Ca2GeTe4 (space group Pnma) | r2SCAN+rVV10 | electron effective mass m* 0.68 mₑ
Ca6RhGa2 (space group P-62m) | r2SCAN meta-GGA | bulk elastic modulus 36 GPa
Sb2O5 (space group Pbam) | r2SCAN shifted to the HSE06 gap | static index of refraction (electronic only) 2.01 | clamped-ion dielectric permittivity ε(∞) 4.06 | refractive index at 589 nm 2.19 | long-wavelength Δn 0.058 | Δn(589 nm) 0.170 | direct absorption onset at α = 1 μm⁻¹ 1.96 eV; vs measured: Sb2O5 (phase not stated): refractive index = 2 (mean index)
ordered VW0.5Mo1.5 (space group #65) | r2SCAN meta-GGA | mean Bader atomic volume of vanadium 10.9 Å3 | mean Bader atomic volume of tungsten 18.5 Å3 | mean Bader atomic volume of molybdenum 16.3 Å3
TlAsO3 (space group #148) | r2SCAN+rVV10 | 11 component of the elastic stiffness tensor in Voigt notation 190 GPa | 12 component of the elastic stiffness tensor in Voigt notation 71.9 GPa | 13 component of the elastic stiffness tensor in Voigt notation 13.2 GPa | 33 component of the elastic stiffness tensor in Voigt notation 19.8 GPa | 44 component of the elastic stiffness tensor in Voigt notation 21.9 GPa | 14 component of the elastic stiffness tensor in Voigt notation 4.5 GPa
VRh2 (space group #62) | r2SCAN meta-GGA | nearest-neighbour V–Rh distance 2.48 angstrom
BaEuCu2Te2F2 (space group #99) | r2SCAN meta-GGA | computed minimum direct energy gap 0.68 eV | bandgap calculated with spin–orbit coupling (SOC) 0.38 eV
NpCl2F (space group #8) | r2SCAN+rVV10 | hull distance 44 meV/atom | cohesive energy 5.16 eV per atom | density 5.86 g cm⁻³ | ΔHf (incl. SOC) -2.987 eV per atom
CeNiSnH (space group Pnma) | r2SCAN meta-GGA | heat of formation -0.6 eV per atom
BiScCr2O6 (space group R3) | r2SCAN+U | 15 component of the elastic stiffness tensor in Voigt notation 1.7 GPa
Hf7Co2As2 (space group #44) | r2SCAN meta-GGA | cell volume per atom 19 Å3/atom
C16H14N2OS2 (space group #5) | r2SCAN+rVV10 | computed band gap Eg 2.1 eV
CaMg6Ag6 (space group #71) | r2SCAN meta-GGA | 450 nm reflectance 75 % | 550 nm reflectance 86 % | 633 nm reflectance 88 % | 650 nm reflectance 88 %
La2Au3InAl4 (space group P-4m2) | r2SCAN meta-GGA | absorption cross section per particle volume (C_abs/V) for a small sphere immersed in water, 400 to 700 nm 16 μm²/μm³ | absorption cross section per particle volume (C_abs/V) for a small sphere immersed in water, 700 to 1350 nm 7.0 μm²/μm³
TiFe6Ga6 (space group #71) | r2SCAN meta-GGA | μ0M 0.90 T | spin polarization P at the Fermi energy 37 %
Sr2Au4GaGe3 (space group #115) | r2SCAN meta-GGA | size of the Ga NMR quadrupolar coupling CQ 19.0 MHz | Ga NQR frequency ν_NQR (highest line) 9.48 MHz
ordered MgTe0.5Se0.5 (space group #122) | r2SCAN+rVV10 | nearest-neighbour Mg–Se distance 2.58 angstrom | nearest-neighbour Mg–Te distance 2.78 angstrom
GdVO3 (space group Pc) | r2SCAN+U | hull distance 196 meV/atom | density 7.09 g cm⁻³; vs measured: GdVO3 (perovskite, Pnma): density = 7.41 g/cm³ (from unit-cell volume)
La3ZnO (space group #74) | r2SCAN+rVV10 | occupation n_2p per O atom 4.7 | centroid of the occupied O 2p PDOS (EF = 0) -5.48 eV
RbSb2F7 (space group P21/c), 121Sb Mössbauer spectrum | r2SCAN+rVV10 | site-averaged isomer shift δIS (rel. to InSb) -6.40 mm/s
Sc2Ti3Ga4 (space group #14) | r2SCAN meta-GGA | net spin moment 0.3 μB per atom
BaCaAu4Sn2 (space group R-3m) | r2SCAN meta-GGA | ρ × λ (worst axis) 34.1 ×10⁻¹⁶ Ω m²
YScPdZn (space group #216) | r2SCAN meta-GGA | CIE L* 72 | CIE 1976 a* coordinate 4 | CIELAB b* 25 | chroma C* 25
LiAcUO5 (space group C2/c) | r2SCAN shifted to the HSE06 gap | 589 nm refractive index for polarization 13° off the c-axis 1.95 | refractive index nb at 589 nm 2.03 | index of refraction at 31° to the a-axis for a wavelength of 589 nm 2.08